Relaxed structures from a DFT study of these cases:
- a 2-atom Co cluster on bare monoclinic WO3(001)
- a single Co adatom on bare monoclinic WO3(001)
- a 3-atom Co cluster on bare monoclinic WO3(001)
- a 4-atom Co cluster on bare monoclinic WO3(001)
- a 5-atom Co cluster on bare monoclinic WO3(001)
- a 6-atom Co cluster on bare monoclinic WO3(001)

They can include metastable forms and reference structures, such as a clean host or a free molecule. Learned potentials proposed many of the starting structures, and made any amorphous part.

A slab (1 Co, 96 O and 32 W atoms, net moment 2.8 μB), relaxed in PBEsol with the first 64 atoms held:
129
Lattice="10.4162 0 0 -0.0416 10.4161 0 0 0 34.3" pbc="T T F"
O 4.424 1.112 2
O 9.318 1.441 2.007
O 9.612 6.32 2
O 4.089 6.649 2.007
W 4.149 1.048 3.661
W 9.276 1.123 3.662
O 8.126 4.812 3.746
O 2.88 4.854 3.699
W 4.048 6.331 3.662
W 9.336 6.256 3.661
O 2.897 10.02 3.746
O 8.067 10.062 3.699
O 2.665 2.281 3.782
O 5.56 5.126 3.781
O 7.852 7.489 3.782
O 0.332 10.335 3.781
O 7.857 2.3 4.171
O 0.109 2.528 4.24
O 5.28 2.56 4.194
O 0.368 5.108 4.168
O 2.628 7.508 4.171
O 5.297 7.736 4.24
O 0.051 7.768 4.194
O 5.555 10.316 4.168
W 1.564 3.659 4.407
W 6.673 3.763 4.408
W 6.751 8.867 4.407
W 1.444 8.971 4.408
O 9.296 0.739 5.964
O 3.805 1.02 5.976
O 4.067 5.947 5.964
O 8.992 6.228 5.976
O 1.916 3.687 6.095
O 6.723 4.072 6.104
O 7.103 8.895 6.095
O 1.494 9.28 6.104
W 4.214 0.994 7.665
W 9.344 1.102 7.664
O 0.459 2.131 7.727
O 5.624 2.179 7.666
O 8.207 2.538 7.728
O 0.05 4.708 7.725
W 9.402 6.202 7.665
W 4.115 6.31 7.664
O 5.646 7.339 7.727
O 0.395 7.387 7.666
O 2.978 7.746 7.728
O 5.237 9.916 7.725
O 3.039 2.491 8.233
O 5.211 4.751 8.222
O 2.626 5.152 8.223
O 8.226 7.699 8.233
O -0.018 9.959 8.222
O 7.813 10.36 8.223
W 1.601 3.622 8.293
W 6.707 3.694 8.293
O 7.883 5.107 8.284
W 6.788 8.83 8.293
W 1.478 8.902 8.293
O 2.654 10.315 8.284
O 4.554 1.029 9.857
O 9.432 1.367 9.868
O 9.741 6.237 9.857
O 4.203 6.575 9.868
O 6.731 3.309 10.013
O 1.24 3.584 10.006
O 1.495 8.495 9.994
O 6.429 8.795 10.009
W 4.222 0.978 11.566
W 9.438 1.019 11.57
O 3.029 4.759 11.618
W 4.184 6.232 11.573
W 9.429 6.202 11.569
O 3.041 9.922 11.639
O 8.225 9.977 11.636
O 2.76 2.159 11.682
O 8.276 4.722 11.687
O 5.669 5.062 11.738
O 7.944 7.352 11.685
O 0.449 10.282 11.685
O 7.972 2.14 12.105
O 0.454 5.077 12.122
O 2.73 7.348 12.081
O 0.087 7.676 12.118
O 5.628 10.282 12.119
O 0.161 2.432 12.183
O 5.333 2.456 12.154
W 1.625 3.602 12.215
W 6.804 3.601 12.171
O 5.342 7.632 12.17
W 1.569 8.818 12.196
W 6.805 8.806 12.182
O 3.736 0.887 13.743
O 4.081 5.85 13.743
O 9.469 0.61 13.795
O 9.088 6.162 13.818
O 1.948 3.606 13.949
O 7.124 8.807 13.909
O 1.601 9.078 13.93
O 6.91 3.875 13.957
W 4.155 0.918 15.411
O 5.393 2.38 15.431
W 4.177 6.218 15.421
W 9.483 0.873 15.492
W 9.349 6.22 15.515
O 5.387 7.568 15.586
O 5.541 10.22 15.626
O 0.315 2.285 15.727
O 8.132 2.181 15.825
O 0.37 4.993 15.787
O 2.78 7.364 15.755
O 0.155 7.572 15.82
W 6.918 3.554 16.006
O 5.543 5.025 15.988
O 8.006 7.37 16.125
O 2.983 10.053 16.133
O 8.181 10.063 16.133
O 8.254 4.816 16.238
W 6.776 8.808 16.174
O 0.32 10.176 16.211
O 3.033 2.252 16.322
W 1.522 3.608 16.271
O 3.085 4.846 16.334
W 1.571 8.762 16.301
Co 4.47 3.515 16.866
O 6.317 3.263 17.658
O 6.415 8.822 17.832
O 1.232 3.579 17.942
O 1.623 8.512 17.975

A clean slab (96 O and 32 W atoms), relaxed in rev-vdW-DF2 with the first 64 atoms held:
128
Lattice="10.4162 0 0 -0.0416 10.4161 0 0 0 34.3" pbc="T T F"
O 4.424 1.112 2
O 9.318 1.441 2.007
O 9.612 6.32 2
O 4.089 6.649 2.007
W 4.149 1.048 3.661
W 9.277 1.123 3.662
O 8.126 4.812 3.746
O 2.88 4.854 3.699
W 4.048 6.331 3.662
W 9.336 6.256 3.661
O 2.897 10.02 3.746
O 8.067 10.062 3.699
O 2.665 2.281 3.782
O 5.56 5.127 3.781
O 7.852 7.489 3.782
O 0.332 10.335 3.781
O 7.857 2.3 4.171
O 0.109 2.528 4.24
O 5.28 2.561 4.194
O 0.368 5.108 4.168
O 2.628 7.508 4.171
O 5.297 7.737 4.24
O 0.051 7.769 4.194
O 5.555 10.316 4.168
W 1.564 3.659 4.407
W 6.673 3.763 4.408
W 6.751 8.867 4.407
W 1.444 8.971 4.408
O 9.296 0.739 5.964
O 3.805 1.02 5.976
O 4.067 5.947 5.964
O 8.992 6.228 5.976
O 1.916 3.687 6.095
O 6.723 4.072 6.104
O 7.103 8.895 6.095
O 1.494 9.28 6.104
W 4.215 0.994 7.665
W 9.344 1.102 7.664
O 0.459 2.131 7.727
O 5.624 2.179 7.666
O 8.207 2.538 7.728
O 0.05 4.708 7.725
W 9.402 6.202 7.665
W 4.115 6.31 7.664
O 5.646 7.339 7.727
O 0.395 7.387 7.666
O 2.978 7.746 7.728
O 5.237 9.916 7.725
O 3.039 2.491 8.233
O 5.211 4.751 8.222
O 2.626 5.152 8.223
O 8.226 7.699 8.233
O -0.018 9.959 8.222
O 7.813 10.36 8.223
W 1.601 3.622 8.293
W 6.707 3.693 8.293
O 7.883 5.107 8.284
W 6.788 8.83 8.293
W 1.478 8.902 8.293
O 2.654 10.315 8.284
O 4.554 1.029 9.857
O 9.432 1.367 9.868
O 9.741 6.237 9.857
O 4.203 6.575 9.868
O 6.731 3.258 9.992
O 1.206 3.583 10.003
O 1.502 8.466 9.992
O 6.394 8.79 10.003
W 9.451 0.935 11.568
W 4.178 0.969 11.569
O 8.351 4.644 11.635
O 3.095 4.691 11.571
W 4.222 6.143 11.568
W 9.366 6.177 11.569
O 3.122 9.852 11.635
O 8.282 9.899 11.571
O 2.711 2.101 11.657
O 5.767 5.116 11.665
O 7.898 7.309 11.657
O 0.538 10.324 11.665
O 7.946 2.064 12.128
O 0.525 5.149 12.126
O 2.717 7.272 12.128
O 5.712 10.357 12.126
O 0.109 2.465 12.219
O 5.272 2.513 12.157
W 6.809 3.53 12.213
W 1.559 3.602 12.211
O 0.043 7.721 12.157
O 5.296 7.673 12.219
W 1.581 8.738 12.213
W 6.746 8.81 12.211
O 9.436 0.544 13.781
O 3.859 0.89 13.791
O 4.207 5.752 13.781
O 9.046 6.098 13.791
O 1.962 3.602 13.915
O 6.891 3.88 13.927
O 7.149 8.81 13.915
O 1.662 9.088 13.927
W 4.221 0.932 15.49
W 9.504 0.86 15.488
W 4.275 6.067 15.488
W 9.408 6.141 15.49
O 5.68 2.055 15.648
O 0.451 7.263 15.648
O 0.511 2.021 15.704
O 8.336 2.328 15.738
O 5.699 7.229 15.704
O 3.107 7.536 15.738
O 0.148 4.667 15.752
O 5.335 9.875 15.752
O 3.125 2.334 16.126
O 5.359 4.661 16.129
O 8.313 7.542 16.126
O 0.13 9.869 16.129
O 2.807 5.025 16.193
O 8.055 4.98 16.244
O 2.826 10.188 16.244
O 7.994 10.233 16.193
W 6.896 3.501 16.263
W 1.639 3.551 16.268
W 1.667 8.709 16.263
W 6.827 8.759 16.268
O 6.845 3.153 17.926
O 1.348 3.464 17.94
O 1.617 8.361 17.926
O 6.536 8.672 17.94

A slab (1 Co, 96 O and 32 W atoms, net moment 2.8 μB), relaxed in rev-vdW-DF2 with the first 64 atoms held:
129
Lattice="10.4162 0 0 -0.0416 10.4161 0 0 0 34.3" pbc="T T F"
O 4.424 1.112 2
O 9.318 1.441 2.007
O 9.612 6.32 2
O 4.089 6.649 2.007
W 4.149 1.048 3.661
W 9.276 1.123 3.662
O 8.126 4.812 3.746
O 2.88 4.854 3.699
W 4.048 6.331 3.662
W 9.336 6.256 3.661
O 2.897 10.02 3.746
O 8.067 10.062 3.699
O 2.665 2.281 3.782
O 5.56 5.126 3.781
O 7.852 7.489 3.782
O 0.332 10.335 3.781
O 7.857 2.3 4.171
O 0.109 2.528 4.24
O 5.28 2.56 4.194
O 0.368 5.108 4.168
O 2.628 7.508 4.171
O 5.297 7.736 4.24
O 0.051 7.768 4.194
O 5.555 10.316 4.168
W 1.564 3.659 4.407
W 6.673 3.763 4.408
W 6.751 8.867 4.407
W 1.444 8.971 4.408
O 9.296 0.739 5.964
O 3.805 1.02 5.976
O 4.067 5.947 5.964
O 8.992 6.228 5.976
O 1.916 3.687 6.095
O 6.723 4.072 6.104
O 7.103 8.895 6.095
O 1.494 9.28 6.104
W 4.214 0.994 7.665
W 9.344 1.102 7.664
O 0.459 2.131 7.727
O 5.624 2.179 7.666
O 8.207 2.538 7.728
O 0.05 4.708 7.725
W 9.402 6.202 7.665
W 4.115 6.31 7.664
O 5.646 7.339 7.727
O 0.395 7.387 7.666
O 2.978 7.746 7.728
O 5.237 9.916 7.725
O 3.039 2.491 8.233
O 5.211 4.751 8.222
O 2.626 5.152 8.223
O 8.226 7.699 8.233
O -0.018 9.959 8.222
O 7.813 10.36 8.223
W 1.601 3.622 8.293
W 6.707 3.694 8.293
O 7.883 5.107 8.284
W 6.788 8.83 8.293
W 1.478 8.902 8.293
O 2.654 10.315 8.284
O 4.554 1.029 9.857
O 9.432 1.367 9.868
O 9.741 6.237 9.857
O 4.203 6.575 9.868
O 6.736 3.27 10.012
O 1.206 3.586 10.007
O 1.502 8.459 9.994
O 6.395 8.797 10.01
W 4.199 0.976 11.566
W 9.456 0.983 11.569
O 2.712 2.11 11.645
O 3.056 4.708 11.586
W 4.203 6.194 11.571
W 9.403 6.2 11.57
O 7.895 7.305 11.649
O 3.088 9.861 11.636
O 8.25 9.928 11.603
O 0.497 10.291 11.649
O 8.32 4.661 11.681
O 5.717 5.074 11.694
O 2.706 7.28 12.134
O 0.046 7.697 12.143
O 7.946 2.076 12.16
O 0.128 2.435 12.228
O 5.293 2.48 12.176
W 1.608 3.602 12.224
W 6.816 3.567 12.187
O 0.478 5.103 12.167
O 5.307 7.641 12.214
W 1.584 8.78 12.208
W 6.788 8.807 12.195
O 5.651 10.309 12.169
O 9.51 0.467 13.805
O 3.657 0.896 13.762
O 4.136 5.715 13.757
O 9.003 6.166 13.829
O 1.996 3.582 13.947
O 7.183 8.779 13.911
O 1.608 9.1 13.935
O 6.898 3.909 13.964
W 4.145 0.911 15.418
O 5.364 2.396 15.435
W 4.192 6.167 15.423
W 9.503 0.817 15.492
W 9.332 6.214 15.521
O 5.388 7.547 15.532
O 5.564 10.22 15.548
O 8.126 2.138 15.721
O 0.316 2.264 15.675
O 0.386 4.994 15.725
O 2.77 7.316 15.681
O 0.138 7.582 15.788
W 6.935 3.517 16.025
O 5.555 5.008 16.105
O 7.982 7.336 16.199
W 6.757 8.796 16.184
O 3.028 10 16.177
O 8.192 10.032 16.193
W 1.503 3.594 16.274
O 8.288 4.77 16.271
W 1.595 8.722 16.315
O 0.354 10.167 16.283
O 3.018 2.22 16.382
O 3.08 4.817 16.375
Co 4.471 3.482 16.973
O 6.393 3.15 17.683
O 6.306 8.832 17.827
O 1.141 3.576 17.938
O 1.661 8.391 17.982

A slab (2 Co, 96 O and 32 W atoms, net moment 4.1 μB), relaxed in r2SCAN+rVV10 with the first 64 atoms held:
130
Lattice="10.4162 0 0 -0.0416 10.4161 0 0 0 34.3" pbc="T T F"
O 4.424 1.112 2
O 9.318 1.441 2.007
O 9.612 6.32 2
O 4.089 6.649 2.007
W 4.149 1.048 3.661
W 9.276 1.123 3.662
O 8.126 4.812 3.746
O 2.88 4.854 3.699
W 4.048 6.331 3.662
W 9.336 6.256 3.661
O 2.897 10.02 3.746
O 8.067 10.062 3.699
O 2.665 2.281 3.782
O 5.56 5.126 3.781
O 7.852 7.489 3.782
O 0.332 10.335 3.781
O 7.857 2.3 4.171
O 0.109 2.528 4.24
O 5.28 2.56 4.194
O 0.368 5.108 4.168
O 2.628 7.508 4.171
O 5.297 7.736 4.24
O 0.051 7.768 4.194
O 5.555 10.316 4.168
W 1.564 3.659 4.407
W 6.673 3.763 4.408
W 6.751 8.867 4.407
W 1.444 8.971 4.408
O 9.296 0.739 5.964
O 3.805 1.02 5.976
O 4.067 5.947 5.964
O 8.992 6.228 5.976
O 1.916 3.687 6.095
O 6.723 4.072 6.104
O 7.103 8.895 6.095
O 1.494 9.28 6.104
W 4.214 0.994 7.665
W 9.344 1.102 7.664
O 0.459 2.131 7.727
O 5.624 2.179 7.666
O 8.207 2.538 7.728
O 0.05 4.708 7.725
W 9.402 6.202 7.665
W 4.115 6.31 7.664
O 5.646 7.339 7.727
O 0.395 7.387 7.666
O 2.978 7.746 7.728
O 5.237 9.916 7.725
O 3.039 2.491 8.233
O 5.211 4.751 8.222
O 2.626 5.152 8.223
O 8.226 7.699 8.233
O -0.018 9.959 8.222
O 7.813 10.36 8.223
W 1.601 3.622 8.293
W 6.707 3.694 8.293
O 7.883 5.107 8.284
W 6.788 8.83 8.293
W 1.478 8.902 8.293
O 2.654 10.315 8.284
O 4.554 1.029 9.857
O 9.432 1.367 9.868
O 9.741 6.237 9.857
O 4.203 6.575 9.868
O 6.755 3.269 9.98
O 1.167 3.585 9.977
O 1.52 8.496 9.991
O 6.389 8.793 10.008
O 3 4.723 11.486
W 4.186 6.133 11.547
W 9.43 0.978 11.56
W 4.197 1.062 11.553
O 2.705 2.144 11.563
O 5.693 5.053 11.648
W 9.416 6.232 11.562
O 7.917 7.352 11.639
O 8.208 9.947 11.566
O 8.302 4.706 11.682
O 3.065 9.918 11.692
O 0.458 10.273 11.702
O 7.962 2.098 12.147
O 5.316 2.484 12.104
O 0.45 5.096 12.136
O 2.74 7.315 12.128
O 0.095 7.693 12.103
W 6.733 8.808 12.082
O 5.628 10.281 12.131
O 0.121 2.423 12.188
W 1.559 3.6 12.169
W 6.856 3.598 12.216
O 5.336 7.618 12.196
W 1.624 8.797 12.191
O 4.112 5.557 13.648
O 3.755 1.103 13.708
O 9.439 0.518 13.824
O 9.018 6.217 13.779
O 1.952 3.568 13.867
O 6.866 3.898 13.944
O 7.19 8.854 13.877
O 1.623 9.058 13.958
O 5.761 7.178 15.13
W 4.208 6.016 15.308
W 4.121 1.053 15.38
W 9.496 0.843 15.505
W 9.404 6.163 15.45
O 3.196 7.556 15.528
O 5.364 10.022 15.492
O 0.115 4.729 15.632
O 0.461 2.065 15.687
O 5.601 2.193 15.653
O 0.401 7.339 15.686
O 8.304 2.291 15.79
W 6.755 8.824 15.755
O 2.815 5.019 16.023
O 3.058 2.366 16.144
W 1.642 8.759 16.067
O 2.864 10.221 16.053
W 6.885 3.423 16.24
W 1.569 3.554 16.185
O 8.204 7.51 16.186
O 0.185 9.926 16.239
O 7.972 10.162 16.155
O 5.438 4.862 16.261
O 8.026 5.046 16.303
Co 6.587 6.395 16.871
Co 4.058 8.08 17.38
O 5.942 8.278 17.394
O 2.099 8.31 17.711
O 1.285 3.613 17.849
O 6.833 3.156 17.91

A slab (2 Co, 96 O and 32 W atoms, net moment 4.1 μB), relaxed in r2SCAN+rVV10 with the first 64 atoms held:
130
Lattice="10.4162 0 0 -0.0416 10.4161 0 0 0 34.3" pbc="T T F"
O 4.424 1.112 2
O 9.318 1.441 2.007
O 9.612 6.32 2
O 4.089 6.649 2.007
W 4.149 1.048 3.661
W 9.276 1.123 3.662
O 8.126 4.812 3.746
O 2.88 4.854 3.699
W 4.048 6.331 3.662
W 9.336 6.256 3.661
O 2.897 10.02 3.746
O 8.067 10.062 3.699
O 2.665 2.281 3.782
O 5.56 5.126 3.781
O 7.852 7.489 3.782
O 0.332 10.335 3.781
O 7.857 2.3 4.171
O 0.109 2.528 4.24
O 5.28 2.56 4.194
O 0.368 5.108 4.168
O 2.628 7.508 4.171
O 5.297 7.736 4.24
O 0.051 7.768 4.194
O 5.555 10.316 4.168
W 1.564 3.659 4.407
W 6.673 3.763 4.408
W 6.751 8.867 4.407
W 1.444 8.971 4.408
O 9.296 0.739 5.964
O 3.805 1.02 5.976
O 4.067 5.947 5.964
O 8.992 6.228 5.976
O 1.916 3.687 6.095
O 6.723 4.072 6.104
O 7.103 8.895 6.095
O 1.494 9.28 6.104
W 4.214 0.994 7.665
W 9.344 1.102 7.664
O 0.459 2.131 7.727
O 5.624 2.179 7.666
O 8.207 2.538 7.728
O 0.05 4.708 7.725
W 9.402 6.202 7.665
W 4.115 6.31 7.664
O 5.646 7.339 7.727
O 0.395 7.387 7.666
O 2.978 7.746 7.728
O 5.237 9.916 7.725
O 3.039 2.491 8.233
O 5.211 4.751 8.222
O 2.626 5.152 8.223
O 8.226 7.699 8.233
O -0.018 9.959 8.222
O 7.813 10.36 8.223
W 1.601 3.622 8.293
W 6.707 3.694 8.293
O 7.883 5.107 8.284
W 6.788 8.83 8.293
W 1.478 8.902 8.293
O 2.654 10.315 8.284
O 4.554 1.029 9.857
O 9.432 1.367 9.868
O 9.741 6.237 9.857
O 4.203 6.575 9.868
O 6.733 3.241 9.975
O 1.199 3.598 9.998
O 1.512 8.473 9.987
O 6.369 8.816 9.985
W 9.455 0.919 11.549
W 4.145 0.999 11.547
O 3.052 4.726 11.522
W 4.248 6.118 11.543
W 9.298 6.207 11.545
O 7.894 7.366 11.539
O 8.246 9.936 11.549
O 2.728 2.145 11.583
O 8.309 4.666 11.586
O 5.753 5.08 11.592
O 3.08 9.888 11.636
O 0.507 10.298 11.649
O 7.979 2.095 12.113
O 5.294 2.49 12.135
W 1.529 3.638 12.139
O 0.482 5.123 12.138
O 2.742 7.301 12.124
O 0.067 7.696 12.109
O 5.663 10.346 12.123
O 0.15 2.451 12.177
W 6.822 3.512 12.186
O 5.314 7.649 12.179
W 1.587 8.71 12.168
W 6.706 8.84 12.164
O 4.273 5.682 13.662
O 8.883 6.199 13.651
O 9.441 0.604 13.752
O 3.793 0.95 13.766
O 2.045 3.564 13.848
O 7.136 8.827 13.846
O 6.892 3.88 13.887
O 1.61 9.066 13.899
O 0.063 4.545 15.086
W 4.283 6.085 15.341
W 9.299 6.226 15.347
O 3.149 7.607 15.445
W 9.445 0.813 15.463
W 4.135 0.975 15.453
O 0.476 7.147 15.517
O 5.61 2.113 15.647
O 5.683 7.281 15.586
O 5.312 9.969 15.692
O 0.486 2.006 15.804
O 8.331 2.325 15.795
W 1.534 3.568 15.872
O 2.725 5.176 16.023
O 8.287 7.595 15.992
W 1.695 8.71 16.03
O 0.149 9.824 16.028
O 3.035 2.416 16.072
O 5.36 4.733 16.07
O 7.985 10.224 16.096
W 6.81 3.459 16.219
O 8.097 4.975 16.245
W 6.722 8.785 16.168
O 2.8 10.193 16.224
Co 9.805 4.4 16.98
Co 1.288 6.05 17.26
O 1.145 4.076 17.645
O 1.635 7.993 17.64
O 6.491 8.692 17.838
O 6.78 3.211 17.891

A slab (2 Co, 96 O and 32 W atoms, net moment 4.1 μB), relaxed in r2SCAN+rVV10 with the first 64 atoms held:
130
Lattice="10.4162 0 0 -0.0416 10.4161 0 0 0 34.3" pbc="T T F"
O 4.424 1.112 2
O 9.318 1.441 2.007
O 9.612 6.32 2
O 4.089 6.649 2.007
W 4.149 1.048 3.661
W 9.276 1.123 3.662
O 8.126 4.812 3.746
O 2.88 4.854 3.699
W 4.048 6.331 3.662
W 9.336 6.256 3.661
O 2.897 10.02 3.746
O 8.067 10.062 3.699
O 2.665 2.281 3.782
O 5.56 5.126 3.781
O 7.852 7.489 3.782
O 0.332 10.335 3.781
O 7.857 2.3 4.171
O 0.109 2.528 4.24
O 5.28 2.56 4.194
O 0.368 5.108 4.168
O 2.628 7.508 4.171
O 5.297 7.736 4.24
O 0.051 7.768 4.194
O 5.555 10.316 4.168
W 1.564 3.659 4.407
W 6.673 3.763 4.408
W 6.751 8.867 4.407
W 1.444 8.971 4.408
O 9.296 0.739 5.964
O 3.805 1.02 5.976
O 4.067 5.947 5.964
O 8.992 6.228 5.976
O 1.916 3.687 6.095
O 6.723 4.072 6.104
O 7.103 8.895 6.095
O 1.494 9.28 6.104
W 4.214 0.994 7.665
W 9.344 1.102 7.664
O 0.459 2.131 7.727
O 5.624 2.179 7.666
O 8.207 2.538 7.728
O 0.05 4.708 7.725
W 9.402 6.202 7.665
W 4.115 6.31 7.664
O 5.646 7.339 7.727
O 0.395 7.387 7.666
O 2.978 7.746 7.728
O 5.237 9.916 7.725
O 3.039 2.491 8.233
O 5.211 4.751 8.222
O 2.626 5.152 8.223
O 8.226 7.699 8.233
O -0.018 9.959 8.222
O 7.813 10.36 8.223
W 1.601 3.622 8.293
W 6.707 3.694 8.293
O 7.883 5.107 8.284
W 6.788 8.83 8.293
W 1.478 8.902 8.293
O 2.654 10.315 8.284
O 4.554 1.029 9.857
O 9.432 1.367 9.868
O 9.741 6.237 9.857
O 4.203 6.575 9.868
O 6.756 3.277 9.99
O 1.21 3.586 10.011
O 1.528 8.467 9.977
O 6.353 8.795 9.977
W 9.43 0.922 11.546
O 8.185 9.94 11.488
W 4.226 1.019 11.561
O 2.732 2.144 11.649
O 3.021 4.737 11.588
W 4.211 6.186 11.56
W 9.383 6.272 11.553
O 7.897 7.358 11.555
O 0.474 10.259 11.615
O 8.294 4.71 11.678
O 5.685 5.061 11.667
O 3.077 9.909 11.665
O 5.329 2.48 12.096
W 1.551 3.603 12.1
O 0.439 5.069 12.137
O 2.736 7.305 12.149
O 0.091 7.692 12.107
O 5.636 10.302 12.14
O 7.979 2.108 12.153
O 0.156 2.402 12.203
W 6.854 3.584 12.168
O 5.314 7.626 12.19
W 1.633 8.8 12.209
W 6.751 8.813 12.171
O 9.411 0.261 13.642
O 8.932 6.315 13.695
O 3.831 0.999 13.774
O 4.225 5.723 13.831
O 1.986 3.638 13.904
O 6.802 3.902 13.928
O 7.15 8.778 13.866
O 1.66 9.121 13.931
O 0.476 2.049 15.203
O 8.264 2.274 15.214
W 9.399 0.836 15.265
W 4.209 0.941 15.448
W 9.303 6.271 15.366
O 0.223 4.878 15.523
W 4.301 6.045 15.512
O 0.352 7.451 15.602
O 5.316 9.937 15.622
O 5.602 2.124 15.715
O 5.654 7.288 15.68
W 1.572 3.65 15.792
O 3.072 7.485 15.804
W 6.917 3.501 15.978
O 8.137 4.969 15.988
O 8.01 10.229 16.05
O 2.985 2.285 16.155
O 5.471 4.719 16.21
O 2.828 4.941 16.185
O 8.235 7.555 16.166
W 1.647 8.631 16.227
W 6.767 8.775 16.198
O 0.227 10.109 16.237
O 2.813 10.242 16.324
Co 1.407 1.182 16.865
O 0.835 3.104 17.472
O 7.535 3.035 17.588
Co 9.416 2.949 17.704
O 1.561 8.349 17.893
O 6.461 8.829 17.858

A slab (2 Co, 96 O and 32 W atoms, net moment 5.5 μB), relaxed in r2SCAN+rVV10 with the first 64 atoms held:
130
Lattice="10.4162 0 0 -0.0416 10.4161 0 0 0 34.3" pbc="T T F"
O 4.424 1.112 2
O 9.318 1.441 2.007
O 9.612 6.32 2
O 4.089 6.649 2.007
W 4.149 1.048 3.661
W 9.276 1.123 3.662
O 8.126 4.812 3.746
O 2.88 4.854 3.699
W 4.048 6.331 3.662
W 9.336 6.256 3.661
O 2.897 10.02 3.746
O 8.067 10.062 3.699
O 2.665 2.281 3.782
O 5.56 5.126 3.781
O 7.852 7.489 3.782
O 0.332 10.335 3.781
O 7.857 2.3 4.171
O 0.109 2.528 4.24
O 5.28 2.56 4.194
O 0.368 5.108 4.168
O 2.628 7.508 4.171
O 5.297 7.736 4.24
O 0.051 7.768 4.194
O 5.555 10.316 4.168
W 1.564 3.659 4.407
W 6.673 3.763 4.408
W 6.751 8.867 4.407
W 1.444 8.971 4.408
O 9.296 0.739 5.964
O 3.805 1.02 5.976
O 4.067 5.947 5.964
O 8.992 6.228 5.976
O 1.916 3.687 6.095
O 6.723 4.072 6.104
O 7.103 8.895 6.095
O 1.494 9.28 6.104
W 4.214 0.994 7.665
W 9.344 1.102 7.664
O 0.459 2.131 7.727
O 5.624 2.179 7.666
O 8.207 2.538 7.728
O 0.05 4.708 7.725
W 9.402 6.202 7.665
W 4.115 6.31 7.664
O 5.646 7.339 7.727
O 0.395 7.387 7.666
O 2.978 7.746 7.728
O 5.237 9.916 7.725
O 3.039 2.491 8.233
O 5.211 4.751 8.222
O 2.626 5.152 8.223
O 8.226 7.699 8.233
O -0.018 9.959 8.222
O 7.813 10.36 8.223
W 1.601 3.622 8.293
W 6.707 3.694 8.293
O 7.883 5.107 8.284
W 6.788 8.83 8.293
W 1.478 8.902 8.293
O 2.654 10.315 8.284
O 4.554 1.029 9.857
O 9.432 1.367 9.868
O 9.741 6.237 9.857
O 4.203 6.575 9.868
O 6.762 3.271 9.996
O 1.164 3.594 9.993
O 1.527 8.499 10.011
O 6.375 8.805 10.033
W 9.439 0.966 11.549
W 4.184 1.077 11.544
O 2.693 2.142 11.545
O 3.005 4.718 11.482
W 4.196 6.117 11.537
O 5.704 5.056 11.628
W 9.403 6.242 11.553
O 7.906 7.349 11.621
O 8.215 9.944 11.573
O 8.311 4.703 11.681
O 3.071 9.921 11.701
O 0.467 10.276 11.683
W 6.704 8.816 12.021
O 7.962 2.088 12.145
O 5.309 2.489 12.095
W 1.538 3.61 12.138
O 0.448 5.109 12.142
O 2.736 7.301 12.121
O 0.086 7.698 12.099
W 1.633 8.781 12.147
O 5.621 10.293 12.14
O 0.111 2.427 12.187
W 6.865 3.584 12.181
O 5.327 7.617 12.197
O 4.122 5.539 13.635
O 3.739 1.125 13.7
O 9.456 0.512 13.812
O 1.951 3.564 13.838
O 8.991 6.223 13.763
O 6.865 3.895 13.913
O 7.192 8.855 13.851
O 1.617 9.052 13.93
O 5.768 7.172 15.097
W 4.214 6.026 15.287
W 4.123 1.061 15.365
W 9.402 6.162 15.428
O 5.358 10.026 15.441
W 9.492 0.847 15.489
O 3.211 7.577 15.461
O 5.609 2.186 15.643
O 0.125 4.731 15.561
O 0.461 2.069 15.694
O 8.311 2.309 15.737
O 0.396 7.336 15.661
W 6.762 8.837 15.692
O 2.812 5.042 16.005
W 1.639 8.769 16.008
O 2.861 10.233 16.032
O 3.07 2.388 16.137
O 7.968 10.18 16.136
W 6.891 3.432 16.21
W 1.574 3.56 16.152
O 5.453 4.869 16.237
O 8.21 7.52 16.164
O 0.187 9.928 16.222
O 8.047 5.045 16.293
Co 6.598 6.412 16.844
Co 4.073 8.07 17.338
O 5.945 8.276 17.345
O 2.116 8.285 17.64
O 1.271 3.648 17.812
O 6.851 3.147 17.877
